Calculated properties

Q: What does GGA-PBE give for rhombohedral TiBaO3 (space group R3m, rhombohedral) ([0001]–[11-20] shear strain: +3%)?
A: The mean distance to the nearest neighbour is 2.052 Å, the shortest distance from Ti to its first shell of neighbours is 1.849 Å and the longest distance from Ti to its first shell of neighbours is 1.908 Å.

Q: What does GGA-PBE give for ordered TiGe0.5Si1.5 (space group C2, monoclinic) ([100]–[010] shear strain: +0.75%)?
A: The mean distance to the nearest neighbour is 2.569 Å, the shortest distance from Ge to its first shell of neighbours is 2.573 Å and the longest distance from Ge to its first shell of neighbours is 2.839 Å.

Task: estimate the DFT-LDA result for PtSb2 (space group Pa-3, cubic) (cell parameters taken from AuSb2).
Answer: mean distance to the nearest neighbour 2.747 Å and mean distance from the Pt site to its 6 nearest neighbours 2.747 Å

Task: estimate the GGA-PBEsol result for MoCrN2 (space group P-3m1, trigonal) (+2% (0001) biaxial strain, out-of-plane dimension fixed).
Answer: mean distance to the nearest neighbour 2.079 Å, shortest distance from Mo to its first shell of neighbours 2.170 Å and longest distance from Mo to its first shell of neighbours 2.170 Å

Q: What does GGA-PBEsol give for Sn3Au (space group I4/mmm, tetragonal)?
A: The mean distance to the nearest neighbour is 3.189 Å, the lattice constant a is 4.658 Å and the mean distance from the Sn site to its 12 nearest neighbours is 3.224 Å.

Q: What does GGA-PBEsol give for TiZrN2O (space group Cm, monoclinic) (uniaxially strained by +1.6% along [100], zero transverse strain)?
A: The mean distance to the nearest neighbour is 2.042 Å, the shortest distance from Zr to its first shell of neighbours is 2.092 Å and the longest distance from Zr to its first shell of neighbours is 2.541 Å.

Task: estimate the GGA-PBE result for a 2D sheet of FeBr2 (cell parameters taken from CuBr2).
Answer: mean distance to the nearest neighbour 2.518 Å, height between the outermost atoms 2.897 Å and mean distance from the Fe site to its 4 nearest neighbours 2.518 Å

Q: What does GGA-PBE give for Ba3GeO5 (space group I4/mcm, tetragonal) (+1.5% (001) biaxial strain, out-of-plane dimension fixed)?
A: The mean distance to the nearest neighbour is 2.218 Å, the shortest distance from Ba to its first shell of neighbours is 2.671 Å and the longest distance from Ba to its first shell of neighbours is 3.132 Å.

Task: estimate the GGA-PBEsol result for TiSiC2 (space group P63mc, hexagonal) (cell parameters taken from HfSiC2).
Answer: mean distance to the nearest neighbour 1.983 Å and mean distance from the Ti site to its 4 nearest neighbours 2.078 Å

Q: What does r2SCAN+rVV10 give for Cr2OSeI2 (space group Pmm2) (on the lattice of Cr2OSI2)?
A: The mean distance to the nearest neighbour is 2.378 Å and the mean distance from the Se site to its 4 nearest neighbours is 2.315 Å.

Q: What does GGA-PBEsol give for TiGe3O8 (space group Cmmm) (on the lattice of TiSi3O8)?
A: The mean distance to the nearest neighbour is 1.817 Å and the mean distance from the Ge site to its 6 nearest neighbours is 1.821 Å.

Task: estimate the GGA-PBEsol result for Ni2CoPtSi4 (space group Pm, monoclinic) (uniaxially strained by +1.6% along [010], zero transverse strain).
Answer: mean distance to the nearest neighbour 2.298 Å, shortest distance from Si to its first shell of neighbours 2.234 Å and longest distance from Si to its first shell of neighbours 2.617 Å

Task: estimate the GGA-PBE result for Fe (space group I4/mmm) (-3% biaxial strain in the (100) plane, other dimensions held).
Answer: mean distance to the nearest neighbour 2.346 Å, shortest distance from Fe to its first shell of neighbours 2.346 Å and longest distance from Fe to its first shell of neighbours 2.455 Å

Task: estimate the GGA-PBE result for a 2D sheet of Sc2Se2Te.
Answer: mean distance to the nearest neighbour 2.749 Å, height between the outermost atoms 6.464 Å, lattice constant a 3.944 Å and mean distance from the Sc site to its 6 nearest neighbours 2.796 Å

Q: What does GGA-PBE give for a 2D sheet of V2PdS4Se2 (cell parameters taken from PdTa2S4Se2)?
A: The mean distance to the nearest neighbour is 2.418 Å, the height between the outermost atoms is 3.405 Å and the mean distance from the V site to its 7 nearest neighbours is 2.496 Å.

Task: estimate the GGA-PBEsol result for TaZrHf6N8 (space group Fmm2, orthorhombic) (+3% (100) biaxial strain, out-of-plane dimension fixed).
Answer: mean distance to the nearest neighbour 2.261 Å, shortest distance from N to its first shell of neighbours 2.240 Å and longest distance from N to its first shell of neighbours 2.345 Å

Q: What does GGA-PBE give for MoHfN2 (space group P3m1, trigonal) (cell parameters taken from TiMoN2)?
A: The mean distance to the nearest neighbour is 1.942 Å and the mean distance from the Hf site to its 4 nearest neighbours is 2.008 Å.

Task: estimate the GGA-PBE result for a sheet of MoS2 (+2.4% biaxial strain in its plane).
Answer: mean distance to the nearest neighbour 2.432 Å, height between the outermost atoms 3.078 Å, shortest distance from Mo to its first shell of neighbours 2.432 Å and longest distance from Mo to its first shell of neighbours 2.432 Å

Q: What does GGA-PBE give for RuNbSb (space group F-43m, cubic) (cell parameters taken from NbCoSb)?
A: The mean distance to the nearest neighbour is 2.586 Å and the mean distance from the Ru site to its 8 nearest neighbours is 2.586 Å.

Task: estimate the GGA-PBE result for SnRu2Sr3O9 (space group P4/mmm, tetragonal) (+2% (110) biaxial strain, out-of-plane dimension fixed).
Answer: mean distance to the nearest neighbour 2.182 Å, shortest distance from Ru to its first shell of neighbours 1.991 Å and longest distance from Ru to its first shell of neighbours 2.030 Å

Q: What does GGA-PBE give for Mg3O2Se (space group P-3m1, trigonal) (cell parameters taken from Mg3O2S)?
A: The mean distance to the nearest neighbour is 2.252 Å and the mean distance from the Se site to its 6 nearest neighbours is 2.535 Å.

Q: What does GGA-PBE give for Al2InAs3 (space group P3m1, trigonal) (cell parameters taken from InAl2Sb3)?
A: The mean distance to the nearest neighbour is 2.694 Å and the mean distance from the As site to its 4 nearest neighbours is 2.756 Å.

Q: What does r2SCAN meta-GGA give for In4Ga3P6As (space group Cm) (+2.25% shear strain between [010] and [100])?
A: The mean distance to the nearest neighbour is 2.434 Å, the shortest distance from As to its first shell of neighbours is 2.455 Å and the longest distance from As to its first shell of neighbours is 2.633 Å.

Q: What does GGA-PBE give for ZrN (space group P63/mmc) (+0.75% shear strain between [11-20] and [0001])?
A: The mean distance to the nearest neighbour is 2.286 Å, the shortest distance from N to its first shell of neighbours is 2.286 Å and the longest distance from N to its first shell of neighbours is 2.301 Å.